{"compound": "orthorhombic Au₇CuIn₂Sb₂", "space_group": "Fmmm, orthorhombic", "system": "Zn_Au (6-fold site), substitution level 1/14", "method": "r2SCAN meta-GGA", "remark": "doubtful", "D(E) averaged from about 0.4 eV below to about 0.4 eV above EF [states/eV per atom]": 0.390}
{"compound": "(001)-oriented tetragonal YZr₄N₄ surface", "space_group": "I4/m, tetragonal", "system": "4.5 Å thick", "method": "HSE06 hybrid DFT", "remark": "doubtful: it includes the strain energy of another functional's geometry", "surface energy per unit area [J m⁻²]": 1.52}
{"compound": "orthorhombic VWRhPt", "space_group": "Pmmm, orthorhombic", "system": "Fe_W, substitution level 1/8", "method": "r2SCAN meta-GGA", "remark": "doubtful", "a-axis lattice constant [Å]": 3.807, "lattice parameter b [Å]": 3.847, "length of lattice vector c [Å]": 3.886, "mean distance between the dopant and its 12 nearest neighbours [Å]": 2.715, "change in average atomic volume [%]": -0.435}
{"compound": "WTe2", "system": "Se substituting for Te in a sheet, 12.5% Se", "method": "GGA-PBEsol", "remark": "doubtful", "valence band maximum below the vacuum level [eV]": 4.83}
{"compound": "rhombohedral Ca₂Rh₃Ni", "space_group": "R3̄m, rhombohedral", "system": "Cᵢ×, 24 atoms per supercell, pure elements as reference", "method": "GGA-PBEsol", "remark": "doubtful: the cell, or its vacuum, may be too small for this result", "defect formation energy [eV]": 0.48}
{"compound": "Fr2NaFeCl6", "space_group": "Fm-3m", "method": "GGA-PBEsol", "compression modulus [GPa]": 23}
{"compound": "monoclinic Sr₂HfPbO₆", "space_group": "P2₁/c, monoclinic", "system": "N_O (site 2 of 3), substitution level 1/24", "method": "r2SCAN meta-GGA", "a-axis lattice constant [Å]": 5.824, "lattice parameter b [Å]": 5.899, "length of lattice vector c [Å]": 10.12, "mean distance between the dopant and its 2 nearest neighbours [Å]": 2.161, "change in average atomic volume [%]": 0.579}
{"compound": "hexagonal Y₃InN₂", "space_group": "P6₃/mmc, hexagonal", "system": "Bi_Y (3-fold site), substitution level 1/18", "method": "vdW-DF3-opt2", "ΔE_sub [eV]": 2.55}
{"compound": "monoclinic calcium metagermanate", "space_group": "C2/c, monoclinic", "system": "V_Ca× (site 2 of 2), periodic cell with 40 atoms", "method": "SOGGA", "cell spin magnetic moment [μB]": 2.001, "largest on-site spin moment [μB]": 0.518}
{"compound": "trigonal Cd₅Zn₃Se₈", "space_group": "P3m1, trigonal", "system": "Cd_Zn× (site 3 of 3), 48 atoms per supercell, pure elements as reference", "method": "r2SCAN meta-GGA", "defect formation energy [eV]": -0.01}
{"compound": "Al4P2AsSb", "space_group": "P3m1", "system": "(11-20) surface, 6.0 Å film", "method": "r2SCAN+rVV10", "valence band maximum below the vacuum level [eV]": 5.43}
{"compound": "rhombohedral Ti₃Ag₃S₈", "space_group": "R3̄m, rhombohedral", "system": "Xeᵢ×, periodic cell with 28 atoms", "method": "GGA-PBEsol", "D(E) averaged from about 0.4 eV below to about 0.4 eV above EF [states/eV per atom]": 0.367}